{"compound": "Ga₄AlP₂Sb₃", "space_group": "R3m", "method": "DFT (r2SCAN)", "calculated band gap [eV]": 0.00}
{"compound": "YSeO3F", "space_group": "P21/m", "system": "-0.75% uniaxial strain along [100]", "method": "SCAN0", "calculated band gap [eV]": 6.43}
{"compound": "MgPb₂SnSe₂S₂", "space_group": "P2/m", "method": "hybrid DFT (HSE06)", "calculated band gap [eV]": 0.18}
{"compound": "Y-Lu-Al compound YLu₃Al₄", "space_group": "Im3̄m", "method": "r2SCAN+SOC", "calculated band gap [eV]": 0.00}
{"compound": "rubidium dichloroiodide", "space_group": "R3̄m", "method": "LDA (VWN)", "calculated band gap [eV]": 2.04}
{"compound": "hafnium molybdenum boride (HfMoB₂)", "space_group": "Amm2", "method": "DFT (r2SCAN)", "calculated band gap [eV]": 0.00}
{"compound": "palladium copper antimonide (PdCu₄Sb)", "space_group": "F4̄3m", "system": "at 12 GPa", "method": "hybrid DFT (HSE06)", "calculated band gap [eV]": 0.00}
{"compound": "B3N2P", "space_group": "I-4m2", "system": "+1.5% biaxial strain in the (110) plane, other dimensions held", "method": "mBJ", "calculated band gap [eV]": 2.18}
{"compound": "CaGeC", "space_group": "P4/nmm", "method": "DFT (r2SCAN)", "calculated band gap [eV]": 0.00}
{"compound": "bismuth aluminum selenide (BiAlSe₃)", "space_group": "R3m", "method": "DD-RSH-CAM", "calculated band gap [eV]": 1.33}
{"compound": "YSH", "space_group": "P-6m2", "method": "hybrid DFT (HSE06)", "calculated band gap [eV]": 2.54}
{"compound": "B2AsSb", "space_group": "R3m", "system": "+3% uniaxial strain along [1-100], other dimensions held", "method": "evGW0@r2SCAN", "calculated band gap [eV]": 1.12}